Calculated properties

## Al$_{2}$O$_{3}$ (amorphous, 7.2 surface OH per nm²), Hf atom (in C16H41HfN4; bonded to 4 N, and to O of the surface) of reacted Hf(NEt2)4 (turned into C16H41HfN4 (with H from the slab, on O)), adsorbed at an areal density of 0.45/nm²
r2SCAN+rVV10 results
remark: one small patch, and a learned potential made the glass; the surface is metastable, as it has a lower form; other products may be lower
shortest bond length Hf-N: 2.05 Å
longest bond length Hf-N: 2.52 Å
bond length Hf-O (to the surface): 1.93 Å
height above the adsorbate-free surface's top heavy atom: 1.9 Å

## clean Rh(111) surface, Hf atom (bonded to 3 N, H and C, and to 3 Rh of the surface) of intact adsorbed HfCp(NMe2)3, adsorbed at an areal density of 1.01/nm²
r2SCAN+rVV10 results
remark: partly dissociated, with a bond stretched by over 18%
shortest bond length Hf-N: 2.09 Å
longest bond length Hf-N: 2.13 Å
bond length Hf-H: 2.13 Å
bond length Hf-C: 2.54 Å
shortest bond length Hf-Rh (to the surface): 2.62 Å
longest bond length Hf-Rh (to the surface): 2.82 Å